Calculated properties

Task: estimate the PBEsol+U result for tetragonal GdOs2Si2 (I4/mmm).
Answer: magnetic moment 1.4 μ_B/atom

Task: estimate the PW91 result for B2 CoHf (Pm-3m).
Answer: magnetic moment 0.4 μ_B/atom